| formula | system | theory | remark | energy of the saddle point relative to the starting site, without zero-point energy [eV] |
|---|---|---|---|---|
| outward diffusion of O at the Pd(100) surface | 1.6 O atoms/nm², from its most stable site 2.15 to 4.3 Å deep to that up to 2.15 Å deep | RPBE on rescaled rev-vdW-DF2 geometries | not checked against measurements; not the effective barrier, as the route passes a lower minimum that would trap the atom | 0.73 |
| H out-diffusion at the stepped Ru(10-15) surface | 1.0 H/nm², most stable site at 2.15–4.3 Å depth → most stable site at depth ≤ 2.15 Å | BEEF-vdW on rescaled rev-vdW-DF2 geometries | not checked against measurements; not the effective barrier, as the route passes a lower minimum that would trap the atom | 0.53 |
| near-surface F out-diffusion in Cu(111) | 2.0 F/nm², most stable site at 2.15–4.3 Å depth → most stable site at depth ≤ 2.15 Å | r2SCAN+rVV10 on rescaled rev-vdW-DF2 geometries | not checked against measurements; a lower minimum on the inner side makes the barrier from there higher; the saddle leads to a state with a displaced host atom; not the effective barrier, as the route passes a lower minimum that would trap the atom | 0.18 |
| near-surface F out-diffusion in Rh(100) | 10.4 at./nm² of adsorbed F (6 per simulation cell), weakest-bound atom migrating from the deeper (2.15–4.3 Å) to the shallower (≤ 2.15 Å) subsurface region, most stable site in each, others as surface spectators | rev-vdW-DF2 | not checked against measurements; the saddle leads to a state with a displaced host atom; the saddle leads to a state with another adatom moved; not the effective barrier, as the route passes a lower minimum that would trap the atom | 0.61 |
| outward diffusion of O at the Si-terminated hexagonal MoSi2(10-11) surface | the most weakly bound atom of an adsorbed layer of 5.6 O atoms/nm² (4 per cell), with the others left on the surface, from its most stable site up to 2.15 Å deep to that on the surface | RPBE on rescaled rev-vdW-DF2 geometries | not checked against measurements; the saddle leads to a state with a displaced host atom; not the effective barrier, as the route passes a lower minimum that would trap the atom | 0.00 |
| N out-diffusion at the Si-terminated C54-TiSi2(111) surface | axes a < b < c, the most weakly bound atom of an adsorbed layer of 4.4 N atoms/nm² (3 per cell), with the others left on the surface, from its most stable site 2.15 to 4.3 Å deep to that up to 2.15 Å deep | r2SCAN+rVV10 on rescaled rev-vdW-DF2 geometries | not checked against measurements; the clean surface is partly reconstructed; a lower route may have been missed; not the effective barrier, as the route passes a lower minimum that would trap the atom | 0.71 |
| inward diffusion of N at the Ni/Si-terminated NiSi(010) surface | axes b < a < c, the most weakly bound atom of an adsorbed layer of 10.4 N atoms/nm² (6 per cell), with the others left on the surface, from its most stable site up to 2.15 Å deep to that 2.15 to 4.3 Å deep | RPBE on rescaled rev-vdW-DF2 geometries | not checked against measurements; a host atom moved far off its site; metastable, as a structure with a displaced host atom lies lower; a whole plane shifted sideways, so it may depend on the slab's size; not the effective barrier, as the route passes a lower minimum that would trap the atom | 1.54 |
| outward C diffusion at the Si-terminated (112) surface of tetragonal WSi2 | 1.2 C/nm², most stable site at 2.15–4.3 Å depth → most stable site at depth ≤ 2.15 Å | RPBE on rescaled rev-vdW-DF2 geometries | not checked against measurements; a host atom moved far off its site; the saddle leads to a state with a displaced host atom; not the effective barrier, as the route passes a lower minimum that would trap the atom | 0.39 |
| inward transport of atomic oxygen at the ScSi (010) facet terminated by scandium | axes c < a < b, the most weakly bound atom of an adsorbed layer of 10.3 O atoms/nm² (6 per cell), with the others left on the surface, from its most stable site up to 2.15 Å deep to that 2.15 to 4.3 Å deep | r2SCAN+rVV10 on rescaled rev-vdW-DF2 geometries | not checked against measurements; a whole plane shifted sideways, so it may depend on the slab's size; metastable, as a structure with another adatom moved lies lower; the saddle leads to a state with a displaced host atom; not the effective barrier, as the route passes a lower minimum that would trap the atom | 1.12 |
| outward diffusion of O at the Al/Co-terminated CoAl(110) surface | the most weakly bound atom of an adsorbed layer of 4.4 O atoms/nm² (3 per cell), with the others left on the surface, from its most stable site 2.15 to 4.3 Å deep to that up to 2.15 Å deep | BEEF-vdW on rescaled rev-vdW-DF2 geometries | not checked against measurements; magnetic, but relaxed without spin; not the effective barrier, as the route passes a lower minimum that would trap the atom | 0.10 |
| outdiffusion of atomic fluorine at the cobalt/silicon-terminated CoSi(100) surface | 1.3 F/nm², most stable site at 2.15–4.3 Å depth → most stable site at depth ≤ 2.15 Å | RPBE on rescaled rev-vdW-DF2 geometries | not checked against measurements; the saddle leads to a state with a displaced host atom; not the effective barrier, as the route passes a lower minimum that would trap the atom | 0.02 |
| near-surface outward diffusion of atomic C in the Al-terminated NiAl(100) slab | 1.5 C/nm², most stable site at 2.15–4.3 Å depth → most stable site at depth ≤ 2.15 Å | rev-vdW-DF2 | not checked against measurements; not the effective barrier, as the route passes a lower minimum that would trap the atom | 0.05 |
| near-surface outward diffusion of atomic F in the Si-terminated NiSi2(111) slab | 9.8 at./nm² of adsorbed F (5 per simulation cell), weakest-bound atom migrating from the deeper (2.58–5.16 Å) to the shallower (≤ 2.58 Å) subsurface region, most stable site in each, others as surface spectators | BEEF-vdW on rescaled rev-vdW-DF2 geometries | not checked against measurements; a whole plane shifted sideways, so it may depend on the slab's size; not the effective barrier, as the route passes a lower minimum that would trap the atom | 0.56 |
| outward diffusion of H at the Pt(111) surface | 2.1 H atoms/nm², from its most stable site 2.15 to 4.3 Å deep to that up to 2.15 Å deep | rev-vdW-DF2 | not checked against measurements; not the effective barrier, as the route passes a lower minimum that would trap the atom | 0.07 |
| outward Si diffusion at the Al-terminated (110) surface of γ-TiAl | indices of the four-atom cell, 1.5 Si atoms/nm², from its most stable site up to 2.15 Å deep to that on the surface | r2SCAN+rVV10 on rescaled rev-vdW-DF2 geometries | not checked against measurements; the slab may have a lower magnetic state; a whole plane shifted sideways, so it may depend on the slab's size; metastable, as a structure with a displaced host atom lies over 1 eV lower; a lower route may have been missed; the saddle leads to a state with a displaced host atom; not the effective barrier, as the route passes a lower minimum that would trap the atom | 0.01 |
| inward H diffusion at stepped Mo(321) | 6 H adatoms per cell (10.8 per nm²), the least tightly bound one going from its lowest-energy absorbed state up to 2.15 Å deep to the lowest-energy one 2.15–4.3 Å deep, the rest staying on the surface | r2SCAN+rVV10 on rescaled rev-vdW-DF2 geometries | not checked against measurements; not the effective barrier, as the route passes a lower minimum that would trap the atom | 0.51 |
| inward transport of atomic oxygen at the Al3Ta (110) facet terminated by aluminum | oxygen at 1.4 atoms per nm², moving from its lowest energy minimum at depths up to 2.15 Å to its lowest at depths of 2.15 to 5 Å | BEEF-vdW on rescaled rev-vdW-DF2 geometries | not checked against measurements; not the effective barrier, as the route passes a lower minimum that would trap the atom | 0.61 |
| outdiffusion of atomic hydrogen at the aluminum/iridium-terminated IrAl(110) surface | surface coverage of 9.8 H atoms per nm², 5 per supercell, most weakly adsorbed atom going from its most favorable site no deeper than 2.15 Å to its most favorable surface site, the rest left on the surface | rev-vdW-DF2 | not checked against measurements; the saddle leads to a state with another adatom moved; not the effective barrier, as the route passes a lower minimum that would trap the atom | 0.10 |